{"formula": "SnO2", "sg": "Pnma, No. 62", "xc": "r²SCAN+SOC", "valence-band spin-splitting energy [meV]": 0.00, "spin-splitting coefficient αVB [eV Å]": 0.00, "conduction-band spin splitting Δc [meV]": 0.00, "conduction-band spin-splitting coefficient α [eV Å]": 0.00}
{"formula": "Ag2BaSe2", "sg": "Pnma, No. 62", "xc": "r²SCAN+SOC", "valence-band spin-splitting energy [meV]": 0.00, "spin-splitting coefficient αVB [eV Å]": 0.00, "conduction-band spin splitting Δc [meV]": 0.00, "conduction-band spin-splitting coefficient α [eV Å]": 0.00}
{"formula": "CeIBr3", "sg": "C2/m, No. 12", "xc": "r²SCAN+SOC", "valence-band spin-splitting energy [meV]": 0.00, "spin-splitting coefficient αVB [eV Å]": 0.00, "conduction-band spin splitting Δc [meV]": 0.00, "conduction-band spin-splitting coefficient α [eV Å]": 0.00}
{"formula": "C4H7ONICl", "sg": "P-1, No. 2", "xc": "r²SCAN+SOC", "valence-band spin-splitting energy [meV]": 0.00, "spin-splitting coefficient αVB [eV Å]": 0.00, "conduction-band spin splitting Δc [meV]": 0.00, "conduction-band spin-splitting coefficient α [eV Å]": 0.00}
{"formula": "KPH4", "sg": "Cmcm, No. 63", "xc": "r²SCAN+SOC", "valence-band spin-splitting energy [meV]": 0.00, "spin-splitting coefficient αVB [eV Å]": 0.00, "conduction-band spin splitting Δc [meV]": 0.00, "conduction-band spin-splitting coefficient α [eV Å]": 0.00}
{"formula": "Ag2YCl5", "sg": "C2/c, No. 15", "xc": "r²SCAN+SOC", "valence-band spin-splitting energy [meV]": 0.00, "spin-splitting coefficient αVB [eV Å]": 0.00, "conduction-band spin splitting Δc [meV]": 0.00, "conduction-band spin-splitting coefficient α [eV Å]": 0.00}
{"formula": "Cs2P3", "sg": "Fmmm, No. 69", "xc": "r²SCAN+SOC", "valence-band spin-splitting energy [meV]": 0.00, "spin-splitting coefficient αVB [eV Å]": 0.00, "conduction-band spin splitting Δc [meV]": 0.00, "conduction-band spin-splitting coefficient α [eV Å]": 0.00}
{"formula": "TlAgSeCl6", "sg": "P312", "xc": "r²SCAN+SOC", "valence-band spin-splitting energy [meV]": 7, "conduction-band spin splitting Δc [meV]": 13, "conduction-band spin-splitting coefficient α [eV Å]": 0.14}
{"formula": "ZnBa2B6O12", "sg": "P-1, No. 2", "xc": "r²SCAN+SOC", "valence-band spin-splitting energy [meV]": 0.00, "spin-splitting coefficient αVB [eV Å]": 0.00, "conduction-band spin splitting Δc [meV]": 0.00, "conduction-band spin-splitting coefficient α [eV Å]": 0.00}
{"formula": "AcBa2RbF8", "sg": "I-4m2, No. 119", "xc": "r²SCAN+SOC", "valence-band spin-splitting energy [meV]": 16, "conduction-band spin splitting Δc [meV]": 0.00}
{"formula": "Ba3Sb4O", "sg": "P21/c, No. 14", "xc": "r²SCAN+SOC", "valence-band spin-splitting energy [meV]": 0.00, "spin-splitting coefficient αVB [eV Å]": 0.00, "conduction-band spin splitting Δc [meV]": 0.00, "conduction-band spin-splitting coefficient α [eV Å]": 0.00}
{"formula": "C13H17NO3S3", "sg": "P-1, No. 2", "xc": "r²SCAN+SOC", "valence-band spin-splitting energy [meV]": 0.00, "spin-splitting coefficient αVB [eV Å]": 0.00, "conduction-band spin splitting Δc [meV]": 0.00, "conduction-band spin-splitting coefficient α [eV Å]": 0.00}
{"formula": "RbAuI4O12", "sg": "C2, No. 5", "xc": "r²SCAN+SOC", "valence-band spin-splitting energy [meV]": 25, "conduction-band spin splitting Δc [meV]": 18, "conduction-band spin-splitting coefficient α [eV Å]": 0.10}
{"formula": "Ga4CdSb4S", "sg": "R3m, No. 160", "xc": "r²SCAN+SOC", "valence-band spin-splitting energy [meV]": 0.00, "conduction-band spin splitting Δc [meV]": 1, "conduction-band spin-splitting coefficient α [eV Å]": 0.29}
{"formula": "IrLaSi", "sg": "P4/nmm, No. 129", "xc": "r²SCAN+SOC", "valence-band spin-splitting energy [meV]": 0.00, "spin-splitting coefficient αVB [eV Å]": 0.00, "conduction-band spin splitting Δc [meV]": 0.00, "conduction-band spin-splitting coefficient α [eV Å]": 0.00}
{"formula": "Sc(OH)I2·5H2O", "sg": "P-1, No. 2", "xc": "r²SCAN+SOC", "valence-band spin-splitting energy [meV]": 0.00, "spin-splitting coefficient αVB [eV Å]": 0.00, "conduction-band spin splitting Δc [meV]": 0.00, "conduction-band spin-splitting coefficient α [eV Å]": 0.00}
{"formula": "Y5O10Te2Cl3", "sg": "C2/m, No. 12", "xc": "r²SCAN+SOC", "valence-band spin-splitting energy [meV]": 0.00, "spin-splitting coefficient αVB [eV Å]": 0.00, "conduction-band spin splitting Δc [meV]": 0.00, "conduction-band spin-splitting coefficient α [eV Å]": 0.00}
{"formula": "tetragonal ZrSrO3", "sg": "I4/mcm, No. 140", "xc": "r²SCAN+SOC", "valence-band spin-splitting energy [meV]": 0.00, "spin-splitting coefficient αVB [eV Å]": 0.00, "conduction-band spin splitting Δc [meV]": 0.00, "conduction-band spin-splitting coefficient α [eV Å]": 0.00}
{"formula": "Ba2Mg2As2O", "sg": "C2/m", "xc": "r²SCAN+SOC", "valence-band spin-splitting energy [meV]": 0.00, "spin-splitting coefficient αVB [eV Å]": 0.00, "conduction-band spin splitting Δc [meV]": 0.00, "conduction-band spin-splitting coefficient α [eV Å]": 0.00}
{"formula": "NbTiLaO6", "sg": "Pna21, No. 33", "xc": "r²SCAN+SOC", "valence-band spin-splitting energy [meV]": 5, "conduction-band spin splitting Δc [meV]": 0.00}
{"formula": "PaCsP2", "sg": "R-3m, No. 166", "xc": "r²SCAN+SOC", "valence-band spin-splitting energy [meV]": 0.00, "spin-splitting coefficient αVB [eV Å]": 0.00, "conduction-band spin splitting Δc [meV]": 0.00, "conduction-band spin-splitting coefficient α [eV Å]": 0.00}
{"formula": "InSbSe3", "sg": "Cmc21, No. 36", "xc": "r²SCAN+SOC", "valence-band spin-splitting energy [meV]": 74, "conduction-band spin splitting Δc [meV]": 86}
{"formula": "VBaRbSe4", "sg": "P21/m, No. 11", "xc": "r²SCAN+SOC", "valence-band spin-splitting energy [meV]": 0.00, "spin-splitting coefficient αVB [eV Å]": 0.00, "conduction-band spin splitting Δc [meV]": 0.00, "conduction-band spin-splitting coefficient α [eV Å]": 0.00}
{"formula": "C6H10N18O4", "sg": "P21/c, No. 14", "xc": "r²SCAN+SOC", "valence-band spin-splitting energy [meV]": 0.00, "spin-splitting coefficient αVB [eV Å]": 0.00, "conduction-band spin splitting Δc [meV]": 0.00, "conduction-band spin-splitting coefficient α [eV Å]": 0.00}
{"formula": "K2YbBe2F8", "sg": "R-3m", "xc": "r²SCAN+SOC", "valence-band spin-splitting energy [meV]": 0.00, "spin-splitting coefficient αVB [eV Å]": 0.00, "conduction-band spin splitting Δc [meV]": 0.00, "conduction-band spin-splitting coefficient α [eV Å]": 0.00}
{"formula": "MgBaRb2Cl6", "sg": "P21/c, No. 14", "xc": "r²SCAN+SOC", "valence-band spin-splitting energy [meV]": 0.00, "spin-splitting coefficient αVB [eV Å]": 0.00, "conduction-band spin splitting Δc [meV]": 0.00, "conduction-band spin-splitting coefficient α [eV Å]": 0.00}
{"formula": "ScLiNa2F6", "sg": "P21/c, No. 14", "xc": "r²SCAN+SOC", "valence-band spin-splitting energy [meV]": 0.00, "spin-splitting coefficient αVB [eV Å]": 0.00, "conduction-band spin splitting Δc [meV]": 0.00, "conduction-band spin-splitting coefficient α [eV Å]": 0.00}
{"formula": "C18H10N2O2S2", "sg": "Cc, No. 9", "xc": "r²SCAN+SOC", "valence-band spin-splitting energy [meV]": 0.00, "conduction-band spin splitting Δc [meV]": 0.00}
{"formula": "Fr2Bi2O5", "sg": "P1", "xc": "r²SCAN+SOC", "valence-band spin-splitting energy [meV]": 29, "conduction-band spin splitting Δc [meV]": 54, "conduction-band spin-splitting coefficient α [eV Å]": 0.21}
{"formula": "AgLu3O6", "sg": "P-1, No. 2", "xc": "r²SCAN+SOC", "valence-band spin-splitting energy [meV]": 0.00, "spin-splitting coefficient αVB [eV Å]": 0.00, "conduction-band spin splitting Δc [meV]": 0.00, "conduction-band spin-splitting coefficient α [eV Å]": 0.00}
{"formula": "C8H7NO2", "sg": "P21", "xc": "r²SCAN+SOC", "valence-band spin-splitting energy [meV]": 0.00, "conduction-band spin splitting Δc [meV]": 0.00}
{"formula": "HgTlPS4", "sg": "P21/m, No. 11", "xc": "r²SCAN+SOC", "valence-band spin-splitting energy [meV]": 0.00, "spin-splitting coefficient αVB [eV Å]": 0.00, "conduction-band spin splitting Δc [meV]": 0.00, "conduction-band spin-splitting coefficient α [eV Å]": 0.00}